When the (0001) facet of Y₉In₃N₂ (P3̄m1) is calculated with the study of adsorption in HSE06 (starting from r2SCAN's structures), the hybrid-DFT (HSE06) adsorption energy for *H is -1.35 eV, the hybrid-DFT (HSE06) adsorption energy for *N is -2.91 eV and the E_ads(H) − E_ads(N) (HSE06) is 1.57 eV.

When the (110) facet of TlBi₂O₆ (P4₂/mnm) is calculated with the study of adsorption in HSE06 (starting from r2SCAN's structures), the hybrid-DFT (HSE06) adsorption energy for *H is -2.42 eV.

When the (101) facet of Tl₃BiTe (P2₁/m) is calculated with the study of adsorption in HSE06 (starting from r2SCAN's structures) (remark: at this coverage), the hybrid-DFT (HSE06) adsorption energy for *H is 1.00 eV.

When the (100) surface of HfZr3N4 (Pm-3m) is calculated with the study of adsorption in HSE06 (starting from r2SCAN's structures) (remark: on one of two sides that nearly tie), the hybrid-DFT (HSE06) adsorption energy for *H is -0.42 eV, the hybrid-DFT (HSE06) adsorption energy for *Cl is -2.38 eV and the E_ads(H) − E_ads(Cl) (HSE06) is 1.96 eV.

When the (102) facet of AgCd₂InSe₄ (I4̄2m) (slab: large) is calculated with the study of adsorption in HSE06 (starting from r2SCAN+rVV10's structures) (remark: at this coverage), the hybrid-DFT (HSE06) adsorption energy for *H is 0.87 eV.

When the (130) facet of Ti₃SiN (Cmcm) is calculated with the study of adsorption in HSE06 (starting from r2SCAN's structures), the hybrid-DFT (HSE06) adsorption energy for *H is -1.52 eV.

When the (010) facet of LaP₂ (Cc) is calculated with the study of adsorption in HSE06 (starting from r2SCAN's structures) (remark: at this coverage), the hybrid-DFT (HSE06) adsorption energy for *H is -0.16 eV.

When the (121) surface of Tm3Cu4Ge4 (Immm) is calculated with the study of adsorption in HSE06 (starting from r2SCAN's structures), the hybrid-DFT (HSE06) adsorption energy for *H is -0.438 eV, the E_ads of CO (HSE06) is -0.59 eV and the difference in adsorption energy (H minus CO) at the HSE06 level is 0.16 eV.

We ran the study of adsorption in HSE06 (starting from r2SCAN's structures) on the (10-11) surface of LaCu2 (P6/mmm) and found that its hybrid-DFT (HSE06) adsorption energy for *H is -0.72 eV.

We ran the study of adsorption in HSE06 (starting from r2SCAN's structures) on the (001) surface of Nb4As3 (Cmcm) and found that its hybrid-DFT (HSE06) adsorption energy for *H is -0.95 eV.

When the (10-10) surface of Hf9W4Ni (P63/mmc) is calculated with the study of adsorption in HSE06 (starting from r2SCAN's structures), the hybrid-DFT (HSE06) adsorption energy for *H is -1.22 eV.

We ran the study of adsorption in HSE06 (starting from r2SCAN's structures) on the (101̄1) facet of Nb₃Mo₃AlSn (R3) and found that its hybrid-DFT (HSE06) adsorption energy for *H is -1.12 eV, its hybrid-DFT (HSE06) adsorption energy for *N is -2.34 eV and its E_ads(H) − E_ads(N) (HSE06) is 1.22 eV.

We ran the study of adsorption in HSE06 (starting from r2SCAN's structures) on the (100) facet of Ba₄Pd₃ (I4̄3d) and found that its hybrid-DFT (HSE06) adsorption energy for *H is -0.609 eV, its E_ads of CO (HSE06) is -0.97 eV and its difference in adsorption energy (H minus CO) at the HSE06 level is 0.36 eV.

When the (101̄0) facet of Zr₅GeSb₃ (P6₃/mcm) is calculated with the study of adsorption in HSE06 (starting from r2SCAN's structures), the hybrid-DFT (HSE06) adsorption energy for *H is -1.10 eV, the E_ads of OH (HSE06) is -1.983 eV and the difference in adsorption energy (H minus OH) at the HSE06 level is 0.88 eV.

When the (011̄2) facet of Ga₂Ti₅N₃ (R3̄m) is calculated with the study of adsorption in HSE06 (starting from r2SCAN's structures), the hybrid-DFT (HSE06) adsorption energy for *H is -0.61 eV, the E_ads of OH (HSE06) is -1.386 eV and the difference in adsorption energy (H minus OH) at the HSE06 level is 0.77 eV.

We ran the study of adsorption in HSE06 (starting from r2SCAN+rVV10's structures) on the (0001) facet of tetradymite-type Sb₂Te₂Se (remark: at this coverage) and found that its hybrid-DFT (HSE06) adsorption energy for *H is 1.33 eV.